- Li4Gd3Pb4 in Immm, No. 71: DFT-r2SCAN lithium electric field gradient (V_zz) 0.04 ×10²¹ V/m², Li quadrupolar asymmetry parameter η_Q 0.13, magnitude of e²qQ/h at the Li site 0.043 MHz, highest-frequency Li NQR line 0.021 MHz
- MgPu2Br6 in C2/m, No. 12: r2SCAN+rVV10 magnesium electric field gradient (V_zz) 0.24 ×10²¹ V/m², Mg quadrupolar asymmetry parameter η_Q 0.77, magnitude of e²qQ/h at the Mg site 1.17 MHz, highest-frequency Mg NQR line 0.321 MHz
- CoSn2F11 in Ibam, No. 72: r2SCAN+U cobalt electric field gradient (V_zz) 11.8 ×10²¹ V/m², Co quadrupolar asymmetry parameter η_Q 0.75, magnitude of e²qQ/h at the Co site 120 MHz, highest-frequency Co NQR line 24.1 MHz, tin electric field gradient (V_zz) -8.71 ×10²¹ V/m², Sn quadrupolar asymmetry parameter η_Q 0.86
- Cu6OF11 in P1, No. 1: DFT-r2SCAN oxygen electric field gradient (V_zz) -18.2 ×10²¹ V/m², O quadrupolar asymmetry parameter η_Q 0.33, magnitude of e²qQ/h at the O site 11.2 MHz, highest-frequency O NQR line 3.30 MHz
- Pr3Si2S8Cl in C2/c: DFT-r2SCAN silicon electric field gradient (V_zz) -0.86 ×10²¹ V/m², Si quadrupolar asymmetry parameter η_Q 0.10, chlorine electric field gradient (V_zz) -6.11 ×10²¹ V/m², Cl quadrupolar asymmetry parameter η_Q 0.02, magnitude of e²qQ/h at the Cl site 12.1 MHz, highest-frequency Cl NQR line 6.04 MHz
- LaFe2Si2 in I4/mmm: DFT-r2SCAN silicon electric field gradient (V_zz) 3.47 ×10²¹ V/m², Si quadrupolar asymmetry parameter η_Q 0.18
- LaFe2SiB in I4mm, No. 107: DFT-r2SCAN silicon electric field gradient (V_zz) -0.40 ×10²¹ V/m², Si quadrupolar asymmetry parameter η_Q 0.00, boron electric field gradient (V_zz) 1.50 ×10²¹ V/m², B quadrupolar asymmetry parameter η_Q 0.00, magnitude of e²qQ/h at the B site 1.47 MHz, highest-frequency B NQR line 0.737 MHz
- Mg3RhIr2In3 in P-62m, No. 189: DFT-r2SCAN magnesium electric field gradient (V_zz) -1.24 ×10²¹ V/m², Mg quadrupolar asymmetry parameter η_Q 0.84, magnitude of e²qQ/h at the Mg site 5.95 MHz, highest-frequency Mg NQR line 1.61 MHz, indium electric field gradient (V_zz) 14.6 ×10²¹ V/m², In quadrupolar asymmetry parameter η_Q 0.57
- MnGe3I8 in R-3m, No. 166: r2SCAN+U+rVV10 manganese electric field gradient (V_zz) -0.027 ×10²¹ V/m², Mn quadrupolar asymmetry parameter η_Q 0.35, magnitude of e²qQ/h at the Mn site 0.218 MHz, highest-frequency Mn NQR line 0.064 MHz, germanium electric field gradient (V_zz) 0.32 ×10²¹ V/m², Ge quadrupolar asymmetry parameter η_Q 0.34
- Eu3Rh2B2N3 in I4/mmm, No. 139: DFT-r2SCAN rhodium electric field gradient (V_zz) 10.8 ×10²¹ V/m², Rh quadrupolar asymmetry parameter η_Q 0.00, boron electric field gradient (V_zz) -1.93 ×10²¹ V/m², B quadrupolar asymmetry parameter η_Q 0.00, magnitude of e²qQ/h at the B site 1.89 MHz, highest-frequency B NQR line 0.947 MHz
- Sr2ScVO6 in Fm-3m, No. 225: DFT-r2SCAN strontium electric field gradient (V_zz) 0.00 ×10²¹ V/m², scandium electric field gradient (V_zz) 0.00 ×10²¹ V/m², vanadium electric field gradient (V_zz) 0.00 ×10²¹ V/m², oxygen electric field gradient (V_zz) 1.64 ×10²¹ V/m², O quadrupolar asymmetry parameter η_Q 0.00, magnitude of e²qQ/h at the O site 1.02 MHz
- ZrFe4Sb in F-43m, No. 216: DFT-r2SCAN zirconium electric field gradient (V_zz) 0.00 ×10²¹ V/m², iron electric field gradient (V_zz) -9.94 ×10²¹ V/m², Fe quadrupolar asymmetry parameter η_Q 0.00, antimony electric field gradient (V_zz) 0.00 ×10²¹ V/m²
- Ba2ScO3F in P4/nmm: DFT-r2SCAN scandium electric field gradient (V_zz) 4.84 ×10²¹ V/m², Sc quadrupolar asymmetry parameter η_Q 0.00, magnitude of e²qQ/h at the Sc site 25.8 MHz, highest-frequency Sc NQR line 5.52 MHz, fluorine electric field gradient (V_zz) 0.23 ×10²¹ V/m², F quadrupolar asymmetry parameter η_Q 0.00
- C8H5NO4 in Pna2_1, No. 33: r2SCAN+rVV10 nitrogen electric field gradient (V_zz) -2.55 ×10²¹ V/m², N quadrupolar asymmetry parameter η_Q 0.07, magnitude of e²qQ/h at the N site 1.26 MHz, highest-frequency N NQR line 0.967 MHz
- Cs2CdPH in P2_1/m, No. 11: r2SCAN+rVV10 cadmium electric field gradient (V_zz) 29.3 ×10²¹ V/m², Cd quadrupolar asymmetry parameter η_Q 0.30, phosphorus electric field gradient (V_zz) 3.41 ×10²¹ V/m², P quadrupolar asymmetry parameter η_Q 0.78, hydrogen electric field gradient (V_zz) 0.43 ×10²¹ V/m², H quadrupolar asymmetry parameter η_Q 0.11
- sodium hydrosulfide (NaSH) in P2_1/m, No. 11: DFT-r2SCAN sodium electric field gradient (V_zz) -0.085 ×10²¹ V/m², Na quadrupolar asymmetry parameter η_Q 0.37, magnitude of e²qQ/h at the Na site 0.213 MHz, highest-frequency Na NQR line 0.109 MHz, hydrogen electric field gradient (V_zz) 2.20 ×10²¹ V/m², H quadrupolar asymmetry parameter η_Q 0.01
- Sc5SnSe4 in I4/m, No. 87: DFT-r2SCAN tin electric field gradient (V_zz) 0.72 ×10²¹ V/m², Sn quadrupolar asymmetry parameter η_Q 0.00, selenium electric field gradient (V_zz) -1.01 ×10²¹ V/m², Se quadrupolar asymmetry parameter η_Q 0.03
- SrLa5In4 in P4/mmm, No. 123: DFT-r2SCAN strontium electric field gradient (V_zz) -2.52 ×10²¹ V/m², Sr quadrupolar asymmetry parameter η_Q 0.00, magnitude of e²qQ/h at the Sr site 18.6 MHz, highest-frequency Sr NQR line 3.09 MHz
- TlSr2FeO5 in Cmc2_1, No. 36: r2SCAN+U thallium electric field gradient (V_zz) 25.0 ×10²¹ V/m², Tl quadrupolar asymmetry parameter η_Q 0.57, iron electric field gradient (V_zz) 4.33 ×10²¹ V/m², Fe quadrupolar asymmetry parameter η_Q 0.21
- ScTaN2 in P6_3/mmc, No. 194: DFT-r2SCAN scandium electric field gradient (V_zz) -0.18 ×10²¹ V/m², Sc quadrupolar asymmetry parameter η_Q 0.00, magnitude of e²qQ/h at the Sc site 0.951 MHz, highest-frequency Sc NQR line 0.204 MHz, tantalum electric field gradient (V_zz) 3.84 ×10²¹ V/m², Ta quadrupolar asymmetry parameter η_Q 0.00
- Fr2WI6 in Fm-3m, No. 225: r2SCAN+U+rVV10 francium electric field gradient (V_zz) 2.26 ×10²¹ V/m², Fr quadrupolar asymmetry parameter η_Q 0.00, tungsten electric field gradient (V_zz) 27.9 ×10²¹ V/m², W quadrupolar asymmetry parameter η_Q 0.01, iodine electric field gradient (V_zz) 43.0 ×10²¹ V/m², I quadrupolar asymmetry parameter η_Q 0.22
- Sr4Ca3Ag in P4/mmm: DFT-r2SCAN silver electric field gradient (V_zz) -1.39 ×10²¹ V/m², Ag quadrupolar asymmetry parameter η_Q 0.00
- Ba2Ag6AuZn in C2/m: DFT-r2SCAN barium electric field gradient (V_zz) 3.58 ×10²¹ V/m², Ba quadrupolar asymmetry parameter η_Q 0.93, magnitude of e²qQ/h at the Ba site 20.4 MHz, highest-frequency Ba NQR line 11.6 MHz, zinc electric field gradient (V_zz) -5.59 ×10²¹ V/m², Zn quadrupolar asymmetry parameter η_Q 0.13
- Ce2EuSi2S8 in Cc, No. 9: DFT-r2SCAN europium electric field gradient (V_zz) -9.75 ×10²¹ V/m², Eu quadrupolar asymmetry parameter η_Q 0.45, magnitude of e²qQ/h at the Eu site 213 MHz, highest-frequency Eu NQR line 61.6 MHz